Relaxed structures from a DFT study of N on O's site near the interface of amorphous HfO2 on amorphous InGa3Zn2O8

They can include metastable forms and reference structures, such as a clean host or a free molecule. Learned potentials proposed many of the starting structures, and made any amorphous part.

A periodic cell (Ga60Hf80In20NO319Zn40, charge +1), relaxed in HSE06:
520
Lattice="11 11 0 -11 11 0 0 0 25.96" pbc="T T T"
O -4.723 8.412 0.004
O 6.284 8.392 0.012
Ga 0.855 4.832 0.175
Ga 0.867 15.872 0.174
O 0.624 1.327 0.396
O 0.635 12.346 0.387
Ga 1.799 9.348 0.565
Ga -9.197 9.379 0.571
O 4.507 5.752 0.729
O -6.692 10.991 0.66
O 4.282 10.986 0.663
O 4.503 16.755 0.725
O 0.52 8.051 0.831
O 0.48 19.116 0.838
O -0.734 5.829 0.935
O -7.563 8.467 0.907
O 3.442 8.463 0.91
O -0.719 16.872 0.931
Zn -6.234 12.892 1.004
Zn 4.76 12.89 0.992
In -1.26 2.427 1.099
In -1.254 13.451 1.107
O -3.277 9.966 1.299
O 7.709 9.963 1.305
O 1.819 5.5 1.657
O -3.82 5.855 1.695
Zn 7.286 11.848 1.709
Zn -3.706 11.852 1.699
O 1.824 16.526 1.661
O -3.826 16.86 1.732
Zn -3.916 7.971 1.769
Zn 7.065 7.972 1.798
In -1.215 9.818 1.836
In 9.773 9.796 1.849
O 1.026 10.365 1.945
O -9.973 10.376 1.964
Ga -6.497 9.778 2.09
Ga 4.488 9.778 2.101
Ga -9.607 12.29 2.147
Ga 1.393 12.291 2.141
O -4.774 13.617 2.143
O 6.22 13.618 2.136
Zn -5.287 15.571 2.128
Zn 5.702 15.581 2.071
O -7.858 13.023 2.183
O 3.145 13.024 2.184
Ga 0.506 6.762 2.261
O -1.975 7.785 2.344
Ga 0.5 17.785 2.257
O 0.574 3.018 2.394
In 3.456 6.769 2.44
O 0.589 14.03 2.392
O -1.997 18.782 2.376
O -2.099 3.726 2.547
Ga -2.112 5.615 2.526
O -1.652 11.87 2.478
O 9.333 11.853 2.476
In 3.459 17.77 2.451
O -2.091 14.742 2.554
Ga -2.114 16.629 2.565
Zn 2.599 3.84 2.694
Zn 2.609 14.846 2.686
O -5.784 8.078 2.849
O 5.209 8.082 2.866
O -5.225 11.05 2.975
O 5.761 11.053 2.992
O 1.709 7.846 3.145
O 1.713 18.863 3.13
O 4.197 4.918 3.361
O 4.223 15.907 3.356
O -0.42 5.79 3.541
O -7.659 10.169 3.47
O 3.323 10.169 3.473
O -0.402 16.797 3.542
Zn -3.428 13.863 3.627
Zn 7.546 13.88 3.616
Ga -9.487 9.662 3.733
Ga 1.492 9.655 3.733
Zn -6.95 12.008 3.704
Zn 4.022 12.01 3.711
Ga 0.128 4.06 3.88
Ga 0.153 15.071 3.882
O -0.718 9.652 3.985
O -0.736 20.64 3.997
O -9.844 11.752 4.093
O 1.158 11.76 4.08
O -2.826 6.054 4.289
O -2.794 17.05 4.34
In -1.957 7.959 4.488
Ga -4.248 10.665 4.462
Ga 6.726 10.654 4.481
In -0.924 11.802 4.517
In 10.07 11.781 4.51
In -1.978 18.966 4.53
O 1.861 4.276 4.556
O 1.89 15.265 4.556
Ga -5.551 7.891 4.693
Ga 5.421 7.872 4.72
O -3.905 8.898 4.67
O 7.069 8.89 4.702
O 3.469 6.914 4.876
O -2.99 12.001 4.928
O 3.451 17.887 4.863
O -0.783 2.953 5.034
O 8.01 11.961 4.953
O -0.762 13.979 5.039
O -4.436 14.617 5.029
Ga 3.417 5.069 5.138
O 6.602 14.569 5.097
Ga 3.451 16.049 5.141
O -7.337 12.98 5.256
O 3.674 12.954 5.292
Ga -3.798 5.204 5.547
O 1.587 9.309 5.586
Ga -3.777 16.189 5.592
O 1.59 20.288 5.578
O 5.905 6.445 5.729
O -5.111 6.455 5.707
O -5.147 11.254 5.946
O 5.861 11.244 5.996
In -9.108 12.288 6.015
In 1.876 12.277 6.024
Ga 2.737 8.034 6.117
Zn -5.952 13.945 6.12
Ga 2.747 19.017 6.099
Zn 5.062 13.906 6.161
O -6.449 8.7 6.293
O 4.548 8.7 6.337
O -1.279 7.906 6.443
O -1.303 18.907 6.499
O -0.218 0.319 6.57
O -0.2 11.364 6.583
Zn -0.019 9.355 6.687
Zn 0.001 20.316 6.684
Ga -0.59 3.398 6.798
O 4.021 4.553 6.805
Ga 7.438 12.117 6.771
Ga -3.573 12.152 6.761
Ga -0.586 14.427 6.807
O 4.074 15.54 6.819
Ga -6.287 10.388 7.055
Ga 4.713 10.385 7.105
O 1.007 2.64 7.321
O -0.492 5.143 7.277
O -3.077 5.197 7.269
O 1.045 13.699 7.309
O -3.037 16.136 7.303
O -0.453 16.179 7.291
Zn 5.611 7.212 7.421
Zn -5.338 7.279 7.395
O -7.995 11.019 7.364
O 3.011 11.025 7.391
O -4.729 13.371 7.505
O -1.936 2.317 7.595
Ga -1.9 6.626 7.606
O 6.308 13.332 7.587
O -1.933 13.358 7.562
Ga -1.881 17.575 7.641
O 2.031 7.423 7.695
O -2.699 10.766 7.718
O 2.037 18.438 7.696
O 8.28 10.759 7.794
Zn 0.903 5.897 8.244
O 7.384 7.587 8.237
O -3.601 7.665 8.222
Ga 9.9 11.631 8.204
Ga -1.148 11.706 8.215
Zn 0.959 16.883 8.237
O -5.256 10.345 8.552
O 5.748 10.338 8.613
In -3.327 3.633 8.684
Ga 4.172 4.669 8.718
O 0.404 9.794 8.656
Ga 4.222 15.704 8.736
O 0.396 20.813 8.672
Ga 7.42 9.37 8.76
Ga -3.554 9.452 8.816
In -3.343 14.586 8.803
O -6.451 6.7 8.87
O 4.509 6.676 8.896
Ga 2.178 10.345 8.89
Ga -8.818 10.385 8.887
Zn 1.707 2.708 9.038
Zn 1.783 13.644 9.004
Zn -5.514 12.488 9.093
O -7.297 13.89 9.117
O -0.822 6.89 9.196
Zn 5.419 12.642 9.196
O 3.764 13.926 9.164
O -0.871 17.9 9.294
Ga 2.821 7.39 9.435
Ga 2.858 18.428 9.417
O -5.06 15.629 9.461
O 2.331 5.464 9.581
O -7.58 9.212 9.58
O 3.416 9.184 9.606
O 6.001 15.672 9.551
O 2.396 16.492 9.564
O -3.741 12.81 9.784
Ga -0.303 8.673 9.976
O -9.071 11.817 9.968
O 1.933 11.786 9.962
Ga -0.255 19.692 10.024
O 8.926 9.234 10.078
O -2.064 9.337 10.082
O 9.881 11.945 10.051
O -1.079 12.056 10.051
O 7.138 13.11 10.136
In 6.296 6.559 10.187
In -4.675 6.679 10.175
O 6.419 8.777 10.422
O -2.158 4.177 10.453
O -4.579 8.861 10.471
O -2.071 15.166 10.472
O 1.318 7.827 10.582
Ga -6.139 9.896 10.636
Ga 4.873 9.909 10.58
O 1.351 18.816 10.608
Ga -1.466 5.881 10.674
O -6.154 11.707 10.708
O 4.781 11.726 10.725
O 1.028 3.205 10.76
O 1.2 14.167 10.772
Ga -1.446 16.89 10.771
Ga 8.299 12.022 11.012
Ga -2.738 12.077 11.029
Zn 0.454 11.383 11.096
In -7.623 13.029 11.113
Zn 0.501 0.507 11.175
O -2.861 6.888 11.167
In 3.264 13.01 11.223
Ga 1.888 15.873 11.326
Ga 1.804 4.856 11.389
Ga -3.05 8.872 11.648
Ga 7.87 9.047 11.566
Zn 7.287 14.555 11.606
O 3.46 4.009 11.719
O -0.06 5.39 11.721
O 0.039 16.315 11.688
N -3.083 17.361 11.658
O 4.981 6.575 11.827
O 0.039 9.574 11.819
O 3.508 15.02 11.759
O 0.079 20.611 11.828
O -5.908 6.659 11.864
In -0.648 14.085 11.95
In -0.673 3.169 12.119
O -3.254 10.748 12.203
O 7.692 10.724 12.229
O -6.491 9.4 12.361
O 4.751 9.451 12.362
Ga 1.128 8.066 12.465
O 8.396 13.113 12.53
O -2.682 13.207 12.513
Zn -3.208 15.333 12.477
Ga 4.749 16.044 12.537
Ga 1.166 19.04 12.488
Ga 4.728 4.958 12.55
O -3.231 18.511 12.587
O 2.065 6.358 12.811
O -0.013 12.242 12.792
O 2.105 17.286 12.817
O 0.102 1.322 12.911
O 2.846 11.924 12.931
O -8.104 12.062 12.872
O 6.234 15.103 13.033
Zn 5.652 7.905 13.052
Zn -5.322 8.08 13.153
O -4.922 14.92 13.179
O -3.418 8.293 13.333
O 1.237 3.802 13.363
Zn -0.682 10.4 13.427
Zn 10.386 10.488 13.429
O -0.351 18.396 13.408
O -0.395 7.491 13.468
O 1.079 14.581 13.468
Zn 3.561 10.204 13.58
Zn -7.573 10.295 13.551
O -1.546 15.343 13.65
O -1.323 4.253 13.828
Hf 0.236 16.431 13.833
Hf 0.229 5.591 13.887
O 2.169 8.672 13.966
Hf -3.57 11.872 14.036
O 2.161 19.62 14.015
Hf 1.792 2.102 14.12
Hf 7.423 11.909 14.149
Hf 1.544 12.777 14.165
O 4.215 5.287 14.345
O 4.264 16.217 14.373
Zn -2.061 7.588 14.492
Hf 3.178 6.971 14.664
O -2.103 10.717 14.714
O 8.873 10.705 14.695
Hf 3.156 17.894 14.681
O 5.751 13.059 14.803
O -6.063 7.852 14.946
O 5.008 7.944 14.854
O -5.278 12.854 14.889
Zn -1.506 18.68 14.89
O 0.501 10.765 15.01
Hf 5.688 15.04 15.111
O 0.319 21.49 15.114
O -4.809 10.461 15.229
Hf -5.702 14.806 15.191
O 6.124 10.638 15.26
O -2.482 13.159 15.307
O 1.63 16.668 15.325
O 1.65 5.785 15.357
O -7.911 10.803 15.4
O 8.563 13.149 15.36
O -7.811 13.882 15.443
O 3.278 10.609 15.473
O 3.039 13.435 15.512
O -3.945 15.907 15.644
O -0.938 16.846 15.593
O -3.718 5.078 15.664
O -0.921 5.961 15.657
O 0.7 1.916 15.81
Hf -1.888 4.143 15.822
Hf -2.109 15.136 15.757
O 0.478 13.057 15.872
O 8.011 8.061 15.984
Hf -9.383 9.439 16.126
Hf 1.585 9.468 16.14
Hf -1.084 11.841 16.117
Hf 10.002 11.794 16.102
Hf 4.58 11.972 16.147
O -2.943 7.901 16.156
Hf -6.22 11.565 16.273
Hf -4.791 8.719 16.366
Hf 6.145 8.872 16.387
O 2.785 7.758 16.558
O 2.687 18.65 16.571
O -0.095 19.035 16.633
O 0.028 8.123 16.752
O -0.017 4.019 16.975
O -0.051 15.073 17.035
Hf 0.661 6.197 17.082
O 5.384 14.96 17.097
Hf 0.647 17.119 17.057
Hf 1.924 2.979 17.172
Hf 1.824 13.959 17.172
O -5.708 14.966 17.198
O 5.493 7.181 17.514
O -6.224 9.749 17.472
O -0.98 10.385 17.523
O 10.014 10.352 17.525
O -5.487 7.172 17.607
O 5.943 12.194 17.633
O -2.536 4.235 17.744
O -4.925 12.161 17.704
O -2.588 15.287 17.696
Hf -1.877 8.492 17.806
O 4.883 9.72 17.842
O -7.45 12.754 17.817
Hf -4.259 16.54 17.829
Hf -1.932 19.476 17.772
O -1.382 1.795 17.884
Hf -4.139 5.565 17.874
O 7.407 9.617 17.936
O -8.88 10.078 17.888
O 2.098 10.166 17.859
O -1.491 12.839 17.888
O 3.484 12.856 17.911
O 2.17 4.83 17.997
O -3.615 9.582 18.008
O 2.154 15.833 17.988
Hf -7.326 8.058 18.408
Hf 3.701 8.055 18.426
O 1.141 1.822 18.636
O 1.024 12.767 18.62
O -2.807 17.817 18.629
O -2.75 6.803 18.704
Hf 5.266 13.805 18.839
Hf -0.883 3.6 18.894
O -0.235 5.708 18.892
Hf -5.717 13.764 18.869
Hf -0.947 14.646 18.874
O -0.26 16.764 18.895
O 1.682 7.491 18.971
O 1.67 18.527 18.991
Hf 6.393 10.928 19.231
Hf -0.835 11.465 19.246
Hf -4.433 10.991 19.34
Hf 10.075 11.382 19.274
Hf -8.303 11.483 19.309
Hf 2.67 11.479 19.345
O -4.888 15.684 19.511
O 6.129 15.689 19.494
O -0.892 19.412 19.537
O -0.846 8.375 19.572
O 3.831 17.398 19.635
O 3.866 6.411 19.652
O 6.911 13.055 19.816
Hf 1.803 5.606 19.918
O -4.031 13.068 19.868
Hf 1.779 16.628 19.91
O -7.545 9.403 20.003
O -6.324 11.915 19.982
O 4.621 11.917 20
O 3.272 9.396 20.066
O -2.526 10.798 20.149
O 8.349 10.778 20.1
O -10.198 10.741 20.156
O 0.81 10.74 20.187
O -2.15 15.518 20.239
O 0.759 3.893 20.341
O -2.097 4.467 20.276
O 0.728 14.916 20.306
Hf -1.565 17.48 20.431
O -1.08 2.039 20.453
Hf -1.521 6.45 20.459
Hf 0.974 8.736 20.523
O -1.115 13.094 20.468
O -6.836 14.41 20.451
O 4.18 14.432 20.453
Hf 0.912 19.741 20.509
O 6.127 9.741 20.938
O -4.773 9.774 20.975
O -8.602 12.538 21.148
O 2.352 12.612 21.142
Hf 4.738 5.303 21.204
Hf 4.723 16.319 21.2
O 0.429 6.749 21.264
O -2.9 7.665 21.337
Hf -3.382 14.295 21.319
Hf 7.567 14.283 21.274
O 0.39 17.783 21.264
O -2.956 18.678 21.31
Hf 0.605 2.265 21.518
Hf 0.561 13.333 21.549
O 2.676 5.585 21.742
O 2.652 16.606 21.737
Hf -6.576 9.057 21.847
Hf -2.807 9.603 21.84
Hf 8.078 9.619 21.805
Hf 4.359 9.035 21.875
O -0.754 20.471 21.911
O -4.38 4.914 22.011
O -5.695 7.188 21.986
O 5.284 7.174 22.013
O -0.661 9.441 21.963
Hf -6.781 13.001 22.04
Hf 4.189 13.008 22.027
O -4.377 15.909 22.029
O 2.295 8.409 22.136
O 2.303 19.446 22.067
O -1.882 16.701 22.449
O -1.867 5.693 22.489
O -6.731 10.96 22.53
O 4.204 10.956 22.527
O -4.769 13.161 22.525
O 6.2 13.153 22.509
O -2.328 2.799 22.906
O -6.765 14.966 22.919
O 4.217 14.98 22.909
Hf -3.754 6.68 22.956
O -2.299 13.834 22.958
Hf -3.769 17.677 22.952
O 0.487 3.432 23.127
Hf 1.637 6.739 23.083
O 0.467 14.5 23.144
Hf 1.651 17.793 23.065
O 0.434 0.915 23.232
O 0.442 11.952 23.242
O -3.792 8.72 23.475
O 7.188 8.705 23.486
O -2.266 10.731 23.507
O 8.651 10.755 23.474
Hf -0.367 21.155 23.723
Hf -1.326 4.322 23.839
Hf -0.267 10.143 23.773
Hf -1.354 15.406 23.89
O 0.37 8.181 23.986
O -6.728 8.915 24
O 4.268 8.922 24.018
O -7.822 12.697 24.018
O 3.161 12.711 24.034
O 0.353 19.232 23.954
O 3.107 6.352 24.408
Hf -3.899 13.222 24.429
Hf 7.089 13.212 24.401
O 3.104 17.374 24.396
O 0.304 5.764 24.497
O -5.212 5.979 24.467
O 5.798 5.974 24.478
O 0.321 16.814 24.494
Hf -7.052 10.848 24.564
Hf 3.917 10.857 24.565
Hf 1.279 2.148 24.678
O -2.545 6.653 24.74
O -4.893 11.312 24.695
O 6.064 11.314 24.687
Hf 1.262 13.201 24.678
O -2.504 17.572 24.716
Hf 4.138 4.485 24.803
Hf 4.141 15.5 24.792
O -2.97 3.947 25.015
O -9.048 10.32 24.983
O 1.904 10.282 24.961
Hf -3.471 9.952 25.139
Hf 7.488 9.954 25.145
O -2.978 14.953 25.064
Hf -0.799 7.343 25.393
Hf -6.367 7.468 25.363
Hf 4.633 7.457 25.364
O -5.586 14.007 25.414
O 5.416 14.017 25.405
Hf -0.797 18.372 25.379
O -0.331 3.473 25.523
O 2.324 3.806 25.468
O -1.359 9.411 25.515
O -0.328 14.517 25.54
O 2.329 14.84 25.472
O -1.416 20.41 25.476
Zn -3.771 5.499 25.791
Zn -3.787 16.509 25.827
O -2.772 12.319 25.895
O 8.201 12.307 25.883
